rev-vdW-DF2 run on the reaction CH3CH2CH2CH* → CH3CH2CH2C* + H* on Ru(10-15) finished: C-H separation at the saddle point for the dissociating bond = 1.58 Å, magnitude of the TS imaginary frequency with the slab atoms held fixed = 683 cm-1, net Bader charge of the adsorbate at the transition state = -0.40 e, E_ZPE(TS) − E_ZPE(IS) = -0.08 eV